DFT results

* ordered Sc0.5In0.5N (#59), (010)-oriented surface, 4.6 Å thick: rev-vdW-DF2 E_vac − E_CBM 3.11 eV
* β-tellurium dioxide (#61), two-dimensional crystal, layer count 2: PBE+D3(BJ) hole effective mass (harmonic mean over directions) 0.564 m_0
* rutile tungsten dioxide (#136), (110)-oriented surface, 10.5 Å thick: PBEsol vacuum work function 4.89 eV; vs experimental value: WO2 (P21/c): work function 4.95 eV
* PtCu4 (#71), neutral platinum monovacancy, 35-atom simulation cell, Cu-rich chemical potentials: PBEsol defect formation energy 1.23 eV
* CaTe, (110) film, about 9 Å thick, with Mg for the outermost Ca: HSE06 E_vac − E_CBM 3.96 eV
* K2NaCl3 (#164), neutral potassium monovacancy, pure-element reservoirs, 24-atom supercell: PBE defect formation energy 5.10 eV
* Al5In3P4As2Sb2 (#8): PBE average electron effective mass 0.12 m_0
* HfPtBi (#107), (110)-oriented surface, 12.1 Å thick: PBE vacuum work function 3.92 eV
* rock-salt scandium nitride (#225), neutral scandium monovacancy, 32-atom simulation cell, Sc-rich chemical potentials: PBE defect formation energy 9.13 eV
* Al5In3P6As2 (C2): PBE+rVV10L (remark: doubtful: it includes the strain energy of another functional's geometry) alloy formation enthalpy from the I212121 parent compounds In4P3As and Al4P3As 12.97 meV atom⁻¹
* LiCuH2 (#122), (110)-oriented surface, 9.0 Å thick: HSE06 ionization potential (IP) 5.08 eV
* cadmium pyroarsenate, film, in (110) orientation,, about 11 Å thick, with sulfur in place of the outermost oxygen: PBE0@PBE theoretical Eg 3.99 eV
* Sc2S2Se (#119): PET-OMAD-S (machine-learned potential) volume per atom 23.5 Å³ per atom
* tin monoxide, indium substituting for tin in a sheet, x_In = 12.5%: revPBE+D3(BJ) vacuum work function 4.35 eV
* ScAlO3 (C2/m), (001) surface, 5.8 Å film: PBEsol (remark: doubtful: it includes the strain energy of another functional's geometry) surface energy per unit area 1.45 J m⁻²
* Ge3N4 (P31c), neutral N vacancy (site 3 of 4), 28-atom cell, Ge-rich: r²SCAN+rVV10 (remark: doubtful: it includes the strain energy of another functional's geometry) defect formation energy 2.80 eV